First-principles data

Formula	Space group	Method	Direction-averaged hole mass m$_{h}$ (harmonic mean) [m₀]
SbAs$_{3}$Se$_{6}$	P2$_{1}$/m	r2SCAN+D3(BJ)	0.503